- Fe3Sn, (10-10) surface slab, about 9 Å thick: DFT-PBEsol lattice parameter a 4.253 angstrom, b 5.352 angstrom, average nearest-neighbour interatomic distance 2.452 angstrom, z_max − z_min of the atomic positions 7.933 angstrom
- WMoSe2Te2 (space group No. 12): r2SCAN+D3(BJ) lattice parameter a 27.82 angstrom, b 3.417 angstrom, c-axis length 5.919 angstrom, ρ_calc 8.373 g/cm^3, average nearest-neighbour interatomic distance 2.594 angstrom, conventional unit cell angle β 102.3 deg
- Pd3NiS4 (space group No. 84): DFT-r2SCAN lattice parameter a 6.398 angstrom, c-axis length 6.544 angstrom
- LaNb2Fe9 (space group C2/m), Ti substituting for Nb, 1 in 6: DFT-PBEsol (remark: doubtful) lattice parameter a 8.365 angstrom, b 4.829 angstrom, c-axis length 8.319 angstrom, average distance from the impurity site to the 16 nearest atoms 2.843 angstrom, ΔV_atom/V_atom -0.165 %
- germanium diselenide (space group No. 12): r2SCAN+D3(BJ) lattice parameter a 11.11 angstrom, b 6.133 angstrom, c-axis length 6.213 angstrom
- PtPdSi2 (space group No. 26): DFT-r2SCAN lattice parameter a 3.543 angstrom, b 6.047 angstrom, c-axis length 5.584 angstrom, ρ_calc 9.931 g/cm^3, average nearest-neighbour interatomic distance 2.428 angstrom, smallest interatomic separation 2.408 angstrom
- MoNi7 (space group No. 38): DFT-r2SCAN lattice parameter a 4.065 angstrom, b 5.002 angstrom, c-axis length 8.662 angstrom, ρ_calc 9.558 g/cm^3, average nearest-neighbour interatomic distance 2.478 angstrom, mean Mo–neighbor distance (12 nearest neighbors) 2.504 angstrom
- BaHfAs2O8 (space group No. 147), As-site Sb (Sb_As), 1 in 6: DFT-r2SCAN lattice parameter a 5.355 angstrom, c-axis length 7.637 angstrom, average distance from the impurity site to the 4 nearest atoms 1.873 angstrom, ΔV_atom/V_atom 2.308 %